Computed values

Q: What does LC-ωPBE-D3(BJ)/SMD//B3LYP-D4 give for the aqueous cleavage of the Si-O bond of Si(GeH3)3-OH (a cluster model of SiGe) by water (3 further explicit waters, in pure water, associative path) (remark: this method missed its lab check)?
A: The Gibbs energy of the reactant complex relative to the separated reactants (25 °C) is 11.1 kJ/mol, the Gibbs energy of the intermediate relative to the separated reactants (adduct, 25 °C) is 90.6 kJ/mol and the Gibbs energy of the product complex relative to the separated reactants (25 °C) is 9.1 kJ/mol.

Task: estimate the ωB97M-V/C-PCM//B3LYP-D4 result for Ge–Ge bond oxidation in GeH(OH)₂-GeH₃ (a germanium cluster model) by H₂SO₅ in aqueous solution (3 additional explicit water molecules, 1 M preassociated etchant, stepwise oxidation) (remark: this method missed its lab check).
Answer: Gibbs energy of the reactant complex relative to the separated reactants (25 °C) 11.1 kJ/mol, Gibbs energy of the first transition state relative to the separated reactants (Ge-O forms, 25 °C) 33.3 kJ/mol, Gibbs energy of the first intermediate relative to the separated reactants (adduct, 25 °C) 22.2 kJ/mol, Gibbs energy of the second transition state relative to the separated reactants (H transfer, 25 °C) 23.0 kJ/mol, Gibbs energy of the second intermediate relative to the separated reactants (adduct, 25 °C) 25.0 kJ/mol and Gibbs energy of the product complex relative to the separated reactants (25 °C) -377.0 kJ/mol